DFT results

With RPBE ΔSCF on r²SCAN+rVV10 geometries, we obtain for a surface Co atom (bonded to 9 Co, and to C and O of the adsorbate; level with the adsorbate-free surface's top heavy atom; one of 3 alike) beside the adsorbed product of the step CCTBA → CO* + C11H10Co2O5* (CCTBA dissociates at its Co-C bond) on clean Co(0001) (1.19 nm⁻² coverage) (remark: its lab check passed, but had no case like this; the product may have lower forms; about the mean of a spin-split line) a core-level Co 2p3/2 binding-energy shift (relative to the substrate's own line) of -0.13 eV.